First-principles data

Formula  Space group  Case  Theory  Result
rutile-type zirconium dioxide  -  -  WC  energy relative to the P21/c structure 84.07 meV/atom
TaTi₅C₄Si₂  P3̄m1  -  PET-OMat-S (machine-learned potential)  bulk modulus 193 GPa
bismuth iodide (BiI₃)  P3̄1m  -  r2SCAN+rVV10  electron effective mass 0.39 electron masses
WPt₂S₆  -  sheet  RPBE  density of states within about 0.2 eV of the Fermi level 0.624 states/eV per atom